Simulation summary

We ran r²SCAN+rVV10 on adsorbed Nb cluster of size n = 5 on Ag(111) (lowest-energy flat-lying configuration) and found that its shortest Nb-Nb bond length in the cluster is 2.27 Å, its shortest bond length to surface Ag is 2.74 Å, its Bader charge transfer from the cluster to the support (positive when the cluster loses electrons) is 1.57 e, its total Hirshfeld spin moment of the cluster is 0.0 μB and its E_adh, frozen free-cluster reference (positive = bound) is 8.90 eV.